1. Zr2Pd9Al (P4/mmm), neutral Al-on-Pd antisite (site 3 of 4), 24-atom cell: r2SCAN+SOC density of states within about 0.4 eV of the Fermi level 0.428 states/eV per atom